Computed values

Within LC-ωPBE-D3(BJ)/SMD//B3LYP-D4, the aqueous cleavage of the Si-N bond of Si(OSi(OH)3)(OH)2-NHSiH3 (a cluster model of nitride with silica on it) by water (extra explicit H2O: 3, medium: pure water, mechanism: associative) (remark: this method missed its lab check; the change with temperature is unreliable; ωB97M-V's Si-N barriers are far below those from measured etch rates) is found to have a lg(k/s⁻¹) per bond from Eyring theory in pure H2O at 80 °C of -0.1 and a lg(k/s⁻¹) per bond from Eyring theory in pure H2O at 160 °C of 0.5. Within LC-ωPBE-D3(BJ)/SMD//B3LYP-D4, the reaction in water of the OH⁻ anion with the silicon nitride model compound Si(NH2)3-NH2 to break the Si–N bond (extra explicit waters: 3, etchant: 1 M, mechanism: associative) (remark: this method missed its lab check; the change with temperature is unreliable; ωB97M-V's Si-N barriers are far below those from measured etch rates) is found to have a per-bond log10 TST rate (rate in s⁻¹) for 1 M etchant at T = 80 °C of -0.2. the aqueous cleavage of the Ti-N bond of Ti(OH)3-NHTi(OH)3 (a cluster model of the oxidised surface of a nitride of Ti) by HCl (3 further explicit waters, etchant at 1 mol/L, its parts already together, a path on which the metal first binds the new group) was studied in r²SCAN-D4/SMD//B3LYP-D4 (remark: this method missed its lab check; the change with temperature is unreliable; the metal has fewer neighbors than in many solids, so may react far more easily than its film; the metal may hold too few waters; ωB97M-V's barriers on metals are below measured ones; forms with a further bridge, which can be much lower, were left out), where its lg(k/s⁻¹) per bond from Eyring theory at 80 °C and c(preassociated etchant) = 1 mol/L equals 11.2. the cleavage of the B–O bond in the borosilicate glass model cluster BF2–OSi(OH)3 by aqueous F⁻ (extra explicit waters: 3, etchant: 1 M, mechanism: associative) was studied in LC-ωPBE-D3(BJ)/SMD//B3LYP-D4 (remark: this method missed its lab check; the change with temperature is unreliable; a lower path may exist), where its per-bond log10 TST rate (rate in s⁻¹) for 1 M etchant at T = 80 °C equals -6.9. the aqueous cleavage of the Si-Cl bond of Si(OSiH3)2(OH)-Cl (a cluster model of SiO2 with leftover Cl) by water (helped by HF) (3 further explicit waters, etchant at 1 mol/L, associative path) was studied in ωB97M-V/C-PCM//B3LYP-D4 (remark: this method missed its lab check; the change with temperature is unreliable), where its per-bond log10 TST rate (rate in s⁻¹) for 1 M etchant at T = 80 °C equals 3.0. Within PBE0-D3(BJ)/SMD//B3LYP-D4, Si–O bond scission in aqueous Si(OH)F2-OSiH3, a molecular model of SiO2, by H2O with the aid of H3PO4 (extra explicit waters: 3, etchant: 1 M, mechanism: associative) (remark: this method missed its lab check; the change with temperature is unreliable) is found to have a per-bond log10 TST rate (rate in s⁻¹) for 1 M etchant at T = 80 °C of 2.7 and a per-bond log10 TST rate (rate in s⁻¹) for 1 M etchant at T = 160 °C of 2.5. Within ωB97M-V/C-PCM//B3LYP-D4, the aqueous oxidation of the Si-H bond of Si(SiH3)3-H (a cluster model of silicon) by peracetic acid with HF (1 mol dm⁻³ preassociated etchant, 3 further water molecules treated explicitly, oxidation in one elementary step) (remark: this method missed its lab check; the change with temperature is unreliable; B3LYP-D4 and ωB97M-V disagree, so the saddle may be misplaced; probably too high, as this functional overestimates saddles with a long O-O bond) is found to have a lg(k/s⁻¹) per bond from Eyring theory at 80 °C and c(preassociated etchant) = 1 mol/L of -10.3. the breaking of the Si-Ge bond in a cluster model of SiGe, SiH2(GeH3)-GeH3, on reaction with OH⁻ in the aqueous phase (extra explicit waters: 3, etchant: 1 M, mechanism: associative) was studied in DLPNO-CCSD(T)/CBS//B3LYP-D4 plus ωB97M-V/SMD solvation (remark: this method missed its lab check; the change with temperature is unreliable; ωB97M-V's barriers for Ge and SiGe are far above those from measured etch rates), where its per-bond log10 TST rate (rate in s⁻¹) for 1 M etchant at T = 80 °C equals 2.6.